Simulation summary

Within r2SCAN with HSE06 band edges, V_Sr in GaScSr2S5 (Cmc21) (Wyck. 4a, frac. coords. 0 0.12 0) (remark: further charges may be stable) is found to have a (0/+2) charge transition level above the VBM of 0.59 eV.
Within r2SCAN with HSE06 band edges, N on O's site in wadsleyite (Mg2SiO4) (Imma) (site 8h at 0 0.01 0.26, in the growth that favours it most) is found to have an E_form (EF at midgap) of 2.27 eV.
Within r2SCAN with HSE06 band edges, Sc_Nb in wolframite-type NbScO4 (P2/c) (growth conditions most conducive to defect formation) (remark: further charges may be stable) is found to have a formation energy (charge +3, Fermi level at VBM) of 0.98 eV, a formation energy (charge +2, Fermi level at VBM) of 1.63 eV, a formation energy (charge -1, Fermi level at VBM) of 4.77 eV and a formation energy (charge -2, Fermi level at VBM) of 6.16 eV.
ZnSe (R3m) was studied in r²SCAN, where its hole polaron effective mass equals 1.1 m_0.
Within r2SCAN with spin–orbit coupling, Ru4MoV5 (P4/mmm) is found to have a magnetic anisotropy constant K of 0.031 MJ/m³ and a magnetocrystalline anisotropy energy of 0.0087 meV per magnetic atom.
The 193Ir Mössbauer spectrum of Mg2IrIn (I-4m2) was studied in r²SCAN, where its electric quadrupole splitting at the iridium nucleus equals -1.48 mm/s, its main component Vzz of the EFG tensor at Ir equals -9.62 ×10²¹ V/m² and its Ir quadrupolar asymmetry parameter ηQ equals 0.00.
Within r2SCAN with spin–orbit coupling, ScNi12 (I4/mmm) is found to have a magnetic anisotropy constant K of 0.023 MJ/m³ and a magnetocrystalline anisotropy energy of 0.0018 meV per magnetic atom.
Al5Fe2La (Immm) was studied in r2SCAN with spin–orbit coupling, where its magnetic anisotropy constant K equals 0.17 MJ/m³ and its magnetocrystalline anisotropy energy equals 0.076 meV per magnetic atom.
Within HSE06, a random substitutional alloy of ZnSnxGe1−xP2 (x = 0.875) (I-42d) is found to have a calculated bowing constant of the band gap of 0.65 eV.
Within r2SCAN with spin–orbit coupling, FeV8 (I4/mmm) is found to have a magnetic anisotropy constant K of 0.024 MJ/m³, a magnetocrystalline anisotropy energy of 0.0035 meV per magnetic atom, an anisotropy field of 0.29 T, a magnetic hardness parameter κ of 0.83 and an upper limit of the energy product of 9 kJ/m³.
Within r2SCAN shifted to the HSE06 gap, V2ULi2S6 (C2/m) is found to have an α_dir(589 nm) of 18 per μm and a limiting efficiency of a 0.5-micrometre-thick solar cell based on the direct absorption spectrum of 28.5 %.
Cl_O in In2BaO4 (P21/m) (2e site at (0.04, 0.25, 0.69), most favorable growth conditions for the defect) was studied in r2SCAN with HSE06 band edges (remark: further charges may be stable), where its E_form (EF at midgap) equals 0.83 eV.
Within r2SCAN with spin–orbit coupling, AlY3C3 (Pmma) (remark: The undoped crystal's own electrons and holes change the coefficient by 10 μV/K or more up to 10²¹ per cm³ at 300 K, up to 10²¹ at 600 K and up to 10²¹ at 900 K, and the second set's often at heavier doping and lower temperature too. Those values, of which some even have their sign reversed, hang on the overlap, and on giving electrons and holes the same relaxation time. r2SCAN can close a real gap. HSE06 gives these bands no gap) is found to have an intrinsic Sbb(900 K) of 3 uV/K.
Within r²SCAN, AuAg2Ba8N (P2/m) is found to have a main component Vzz of the EFG tensor at Ag of 0.89 ×10²¹ V/m², an Ag quadrupolar asymmetry parameter ηQ of 0.67, a main component Vzz of the EFG tensor at Au of 8.51 ×10²¹ V/m², an Au quadrupolar asymmetry parameter ηQ of 0.50, an absolute value of eQV_zz/h at the gold nucleus of 113 MHz and a highest-frequency Au NQR line of 58.6 MHz.
Within r²SCAN, Pt4PdRh3 (I4/mmm) is found to have a θCW of 433 K.
Within r2SCAN+U, double perovskite MoCrCa2O6 is found to have an average spin splitting within 1 eV below the valence band maximum of 0.018 eV and an average spin splitting within 1 eV above the conduction band minimum of 0.022 eV.
HgCaCs2Sb2 (Ibam) was studied in r2SCAN+rVV10, where its main component Vzz of the EFG tensor at Hg equals -7.13 ×10²¹ V/m², its Hg quadrupolar asymmetry parameter ηQ equals 0.33, its absolute value of eQV_zz/h at the mercury nucleus equals 66.7 MHz and its highest-frequency Hg NQR line equals 34.0 MHz.
Within r2SCAN+rVV10 shifted to the HSE06 gap, CuK2Br5 (I4mm) is found to have a real part of the complex refractive index at 589 nm of 1.03.
Ir-193 Moessbauer spectrometry of PdIr2Mg3GdLa2 (Amm2) was studied in r²SCAN, where its electric quadrupole splitting at the iridium nucleus equals 2.73 mm/s, its main component Vzz of the EFG tensor at Ir equals 17.3 ×10²¹ V/m² and its Ir quadrupolar asymmetry parameter ηQ equals 0.36.
Au2Pt3La (P6/mmm) was studied in r²SCAN, where its main component Vzz of the EFG tensor at Au equals -32.0 ×10²¹ V/m², its Au quadrupolar asymmetry parameter ηQ equals 0.00, its absolute value of eQV_zz/h at the gold nucleus equals 423 MHz and its highest-frequency Au NQR line equals 212 MHz.
Within r2SCAN with HSE06 band edges, Cl_O in Nb3AgO8 (Ibam) (8j site, fractional coordinates 0.01, 0.17, 0, in equilibrium with the competing phases the host would decompose into) (remark: further charges may be stable) is found to have an E_form (EF at midgap) of 1.72 eV.
MoO3-II (P21/m) was studied in r2SCAN+rVV10, where its rms vibrational amplitude of molybdenum along a single axis at T = 0 K equals 0.033 angstrom and its rms vibrational amplitude of oxygen along a single axis at T = 0 K equals 0.060 angstrom.
TiFe2Ni (P4/mmm) was studied in r2SCAN with spin–orbit coupling, where its Fe orbital magnetic moment (spin quantization axis along c) equals 0.055 μ_B, its Ti orbital magnetic moment (spin quantization axis along a) equals -0.016 μ_B and its Fe orbital magnetic moment (spin quantization axis along a) equals 0.058 μ_B.
Au2F5 (C2/c) was studied in r2SCAN shifted to the HSE06 gap, where its α_dir(589 nm) equals 19 per μm.